Formula, Symmetry, System, Functional, Remark, Magnetic moment per atom [Bohr magnetons per atom]
MnRh₅, Cmmm, -, WC, -, 0.32
KErO₂, R-3m, -, DFT-PBEsol, -, 0.75
Mn2Cu5Ni5, Pmm2, 1 + 1 superlattice, DFT-HSE06, not the ground state, 0.95
CoPt₂NiAl₄, Pmmm, -, rVV10, -, 0.11